Li$_{3}$Be$_{2}$I$_{7}$ in C2/m; r²SCAN; crystal density: 3.79 g/cm^3; E$_{compound}$ − E$_{competing}$ phases: 56 meV/atom; E$_{coh}$ per atom: 2.73 eV/atom